DFT results

Crystal	Space group	Case	Method	Remark	Result	experimental value
AlPt5Ti4	P4/mmm	same cell size and shape as Ti4Ru5Al	DFT-PBEsol	-	computed bandgap energy 0.0 eV	-
Ac4GeI4Si	P2/m	-1.2% equibiaxial strain in (001)	rev-vdW-DF2	doubtful: the gap is so narrow that the bands may be inverted	electron effective mass m* 0.31 m0	-
4H-SZn	-	-0.5% equibiaxial strain in (11-20)	GW (G₀W₀@r2SCAN)	-	computed direct band gap 3.547 eV; median of the optical transition energies 7.698 eV	unstrained SZn (4H, P63mc): band gap 3.85 eV
IrCo2AgAl4	C2/m	C2/m order	MACE-MPA-0 (machine-learned potential)	-	transverse wave speed cT in a polycrystalline solid 2.648 km/s; elastic-constant Debye temperature TD 373.8 K	-
Cu3Ga	Fm-3m	-	DFT-PBEsol	-	ΔHf -0.1 eV per atom	-
Y2NiZnO6	R-3	-	DFT-PBEsol	-	electron effective mass m* 2.26 m0	-
NPuTe	P4/nmm	+3% equibiaxial strain in (001)	HSE12	-	largest local spin magnetic moment μ_spin 3.707 μB	-
SSe2TeVW	P3m1	same cell size and shape as WMoSSe2Te	PBEsol+DMFT	-	largest long-lived d-shell local moment in the paramagnetic state 0.612 μB; highest instantaneous on-site magnetic moment of the d electrons 1.880 μB; quasiparticle mass enhancement 1.547	-
H2SSr2	I4/mmm	-	DFT-r2SCAN	doubtful	hole conductivity effective mass (directional harmonic mean) 1.251 m0	-
ε-FeSi	-	-4.5% equibiaxial strain in (110)	DFT (LDA)	-	strain energy 80.00 meV per atom; average in-plane stress (σxx + σyy)/2 (tensile > 0) -28.08 GPa	-
AsBiTl2	I-42d	+2.4% equibiaxial strain in (110)	DFT-HSE06	-	density of states within about 0.2 eV of the Fermi energy 0.093 states/eV per atom	-
C16H8F2N2S2	P21/c	-	r2SCAN+D3(BJ)	-	cell volume per atom 11 Å^3/atom	-
IrO3Ti	R3c	-	optB88-vdW	-	density of states within about 0.2 eV of the Fermi energy 0.634 states/eV per atom; spin polarization near the Fermi level 65.15 %; largest local spin magnetic moment μ_spin 0.575 μB	-
Li2CdSiS2Te2	C2	-	DFT-PBEsol	-	crystallographic density Dx 4.028 g/cm3; average nearest-neighbor distance ⟨dNN⟩ 2.358 angstrom; cell parameter a 12.86 angstrom; lattice constant b 5.833 angstrom; c lattice constant 5.682 angstrom; angle between the a and c axes of the conventional cell 113.6 °	-
Ca2V2Ni11Pd	I4/mmm	at 4 GPa	DFT-PBEsol	-	cell volume per atom 12 Å^3/atom	-
ordered GeTe0.5Se0.5	P4/mmm	uniaxial strain ε = +1% along [110]	rev-vdW-DF2	-	cell volume per atom 25 Å^3/atom	-
CaAgAs	P63mc	-	RPA@r2SCAN	-	ΔHf -0.8 eV per atom	-
cubic double perovskite Ba2O6WZn	-	-	DFT-r2SCAN	-	electron effective mass m* 1.52 m0	-
AlTiTaO6	P42nm	-	mBJ	-	computed direct band gap 3.223 eV	-
Mg2Pt3Sc2	R-3m	+3% equibiaxial strain in (0001)	SCAN+rVV10	-	computed bandgap energy 0.0 eV	-
Au5Cu	P-62m	-	DFT (LDA)	-	density of states within about 0.2 eV of the Fermi energy 0.294 states/eV per atom	-
MoRb4S4	P-43m	[110]–[001] shear strain: +3.6%	DFT-r2SCAN	-	average nearest-neighbor distance ⟨dNN⟩ 2.782 angstrom; shortest center-to-vertex distance in the Mo coordination polyhedron 2.317 angstrom; longest Mo–neighbour distance in the first coordination sphere 2.318 angstrom	-
Pb8S5SeTe2	P2/m	-	PET-MAD-S 1.6 (machine-learned potential)	-	cell volume per atom 29 Å^3/atom	-
O2Se	Pmc21	+1.5% equibiaxial strain in (100)	HSE06+BSE	-	binding energy of the lowest zero-momentum exciton 1.366 eV; lowest bright exciton energy 4.179 eV; E_onset (α = 10 μm⁻¹) 4.009 eV; spectral reflectance at 589 nm 12.64 %; n(589 nm) 2.104	unstrained O2Se (P42/mbc): refractive index 1.76 (at 589 nm)